First-principles data

* Ge2SnF8 (space group C2/m), sheet, 3 layers: rVV10 conduction band minimum below the vacuum level 4.25 eV
* tetragonal Be₂CuGaS₄ (space group I-42m, no. 121), Sn_Ga, 1 in every 4 substituted: HSE06 calculated maximum bandgap in the neighbourhood of the Fermi energy 1.540 eV, calculated E_LUMO − E_HOMO 0.000 eV
* orthorhombic Zr₂MoSi₆ (space group C222, no. 21), (001) surface plane, 20.0 Å thick layer: HSE06 calculated bandgap energy 0.00 eV
* tetragonal Cs₂TeI₄ (space group I4/mmm, no. 139), (101) surface plane, 6.4 Å thick layer: HISS conduction band minimum below the vacuum level 2.91 eV
* rhombohedral Sc₄PtCu₂Al (space group R-3m, no. 166), (11-20) surface plane, 6.9 Å thick layer: PBEsol work function φ 3.78 eV
* monoclinic InAlGa₂P₃Sb (space group Pm, no. 6): BLYP (remark: doubtful: it includes the strain energy of another functional's geometry) mixing enthalpy with respect to Pm InGa₃P₃Sb and Pm InAl₃P₃Sb -9.695 meV atom⁻¹
* trigonal In₄Ga₄P₃As₅ (space group P3m1, no. 156), S_P (next to 3 Ga and 1 In), 1 in every 9 substituted: HSE06 (remark: doubtful) total magnetic moment per cell 0.000 Bohr magnetons, highest spin magnetic moment among all atomic sites 0.000 Bohr magnetons
* orthorhombic ZrNiSi (space group Imm2, no. 44), (100) surface plane, 5.9 Å thick layer: MS1 (remark: doubtful: it includes the strain energy of another functional's geometry) surface energy 2.28 J m⁻²
* triclinic BaSr₂CrF₈ (space group P-1, no. 2), neutral Ba_Sr, 36-atom supercell: PBEsol+DMFT maximum PM-phase persistent d-shell moment 3.934 Bohr magnetons, instantaneous d-shell moment (maximum over sites) 3.960 Bohr magnetons
* cubic IrPt₃ (space group Pm-3m, no. 221), (111) surface plane, 13.5 Å thick layer: HSE06 (remark: doubtful: it includes the strain energy of another functional's geometry) surface energy 1.90 J m⁻²
* Ga5AlN6 (space group Pmm2), neutral Ga vacancy (site 2 of 3), 48-atom cell: PBEsol total magnetic moment per cell 3 Bohr magnetons, highest spin magnetic moment among all atomic sites 0.498 Bohr magnetons
* TaPd6Cu5, (010) film, about 12 Å thick ({110} on the underlying tetragonal axes), with Ag for the outermost Cu: PBEsol mean nearest-neighbour distance 2.608 angstrom, distance between the outermost atomic planes 10.50 angstrom, distance from a substituted site to the nearest host atom in the film 2.645 angstrom
* tetragonal Zr₂Ni₂Sb (space group P4/mbm, no. 127): PBEsol+DMFT maximum PM-phase persistent d-shell moment 0.028 Bohr magnetons, instantaneous d-shell moment (maximum over sites) 1.011 Bohr magnetons, quasiparticle mass renormalization 1.074
* rhombohedral MgPt₃O₈ (space group R-3m, no. 166), 2D form, 1 layer thick: HSE06+D3(BJ) calculated bandgap energy 0.00 eV
* TiCoSi (space group P-62m), Ag substituting for Co, 1 in 9: LDA mean density of states in a window of roughly ±0.4 eV centred on E_F 0.756 states/eV per atom
* tetragonal Mg₂CdZnO₄ (space group I-42m, no. 121), (100) surface plane, 7.1 Å thick layer: MACE-MPA-0 (machine-learned potential) surface energy 2.07 J m⁻²
* cubic Li₄HF₃ (space group Pm-3m, no. 221), neutral V_F, 32-atom host supercell, chemical potentials taken from the elemental phases: SevenNet-l3i5 (machine-learned potential) formation energy E_f 5.86 eV
* La₅AgZn₄, slab model of the (110) surface, film thickness ~8 Å: HSE06 mean density of states in a window of roughly ±0.2 eV centred on E_F 0.640 states/eV per atom
* cubic TbRuGa₃ (space group Pm-3m, no. 221), Ag_Ru, 1 in every 6 substituted: r2SCAN (remark: doubtful: the cells may be in different spin or electronic states, so their differences needn't come from the stated change) mean density of states in a window of roughly ±0.4 eV centred on E_F 0.479 states/eV per atom, spin polarisation of the electronic states near the Fermi level -24.04 %, total magnetic moment per cell 35.98 Bohr magnetons
* orthorhombic CsFeF₄ (space group Pbcm, no. 57): HSE06 (remark: not the ground state) E_f -2.80 eV atom⁻¹
* orthorhombic CsAlCl₄ (caesium tetrachloroaluminate) (space group Pnma, no. 62), (100) surface plane, 5.8 Å thick layer: HSE06 mean nearest-neighbour distance 2.384 angstrom, vertical distance between the film's topmost and bottommost nuclei 5.181 angstrom, closest atom–atom distance 2.134 angstrom
* HfZrCoSi2 (space group I-4m2), (100) surface, 7.6 Å film: MS0 (remark: doubtful) mean density of states in a window of roughly ±0.2 eV centred on E_F 0.631 states/eV per atom, spin polarisation of the electronic states near the Fermi level 17.37 %, highest spin magnetic moment among all atomic sites 1.462 Bohr magnetons
* hexagonal CaYPt₄Sn₂ (space group P-6m2, no. 187), Au_Pt (next to 3 Ca, 4 Pt, 3 Sn and 1 Y), 1 in every 16 substituted: rev-vdW-DF2 mean density of states in a window of roughly ±0.4 eV centred on E_F 0.472 states/eV per atom
* monoclinic ordered Ba₀.₂₅Ca₀.₇₅Al₂ (space group Cm, no. 8), Sn_Al (site 2 of 4), 1 in every 24 substituted: HSE06 mean density of states in a window of roughly ±0.4 eV centred on E_F 0.421 states/eV per atom
* černýite (copper cadmium tin sulphide): CAM-B3LYP calculated maximum bandgap in the neighbourhood of the Fermi energy 3.818 eV, calculated E_LUMO − E_HOMO 3.818 eV [lab value: optical gap = 1.37 eV]
* Sn3Si4 (space group C2/m), neutral Sn-on-Si antisite (site 4 of 4), 42-atom cell: r2SCAN mean density of states in a window of roughly ±0.4 eV centred on E_F 0.027 states/eV per atom
* monoclinic CsRbTl₂I₄ (space group P2/m, no. 10), K_Cs, 1 in every 4 substituted: r2SCAN cell parameter a 8.929 angstrom, b 5.144 angstrom, cell parameter along the c axis 8.930 angstrom, mean dopant-site bond length (CN = 6) 3.597 angstrom, ΔV_atom/V_atom -1.669 %
* orthorhombic Zr₂ZnO (space group Cmcm, no. 63): PBEsol mean density of states in a window of roughly ±0.4 eV centred on E_F 0.527 states/eV per atom, Hill shear modulus 74.09 GPa, Young's modulus (Voigt–Reuss–Hill average) 191.2 GPa, VRH Poisson's ratio 0.291, polycrystalline longitudinal sound velocity 5.867 km s⁻¹, polycrystalline transverse sound velocity 3.187 km s⁻¹
* LaYSc2O6 (space group Pmn21): MACE-MPA-0 (machine-learned potential) volume per atom 13.0 A^3/atom
* orthorhombic CrMoAs₂ (space group Pmc2₁, no. 26), (010) surface plane, 18.7 Å thick layer: SevenNet-0 (machine-learned potential) surface energy 1.88 J m⁻²
* rhombohedral YRh₂PdGa₄ (space group R-3m, no. 166), neutral Ga_Pd, 32-atom host supercell, chemical potentials taken from the elemental phases: PBEsol formation energy E_f 2.01 eV
* Ge (germanium): LDA K_0 71 GPa [lab value: bulk modulus = 75 GPa (diamond, single crystal, adiabatic)]